When an Ir(110) slab is calculated with r2SCAN meta-GGA, the surface energy σ is 3.1 J m-2.